Simulation summary

Calculations on a surface In atom (bonded to 4 O; 0.7 Å below the adsorbate-free surface's top heavy atom) beside reacted GaEt3 (split into C4H10Ga (on O) and C2H5 (on Ga)) on clean amorphous InGaZnO$_4$ surface (adsorbed at an areal density of 0.86/nm²) with r2SCAN+rVV10 (remark: one small patch, and a learned potential made the glass; other products may be lower) yield a d$_{min}$(In–O) of 1.97 Å and a longest In-O bond distance of 2.28 Å.
With HISS, we obtain for a Ga atom occupying a Si lattice site (GaSi) in alpha-quartz silica in P3$_2$21 (net magnetization 1 μB (q = 0), 0 μB (q = -1)) (remark: the carrier changes its orbital on the way; such barriers missed their lab check, and real ones can be far lower) an activation barrier for capture of a hole at charge -1, Marcus model of 0.02 eV.